Crystal, Space group, Functional, Result
O3PRb3S, No. 161, r2SCAN with spin–orbit coupling, r2SCAN gap with the coupling 3.96 eV
Hf6NbZn5, Immm, r²SCAN, unscreened plasma energy of free electrons 2.61 eV; least unscreened plasma energy over polarisations 2.35 eV; lowest plasmon 16.40 eV; sunlight absorbed by an opaque piece 45 %; daylight through a 10 nm film 20 %; width of hyperbolic range 0.00 eV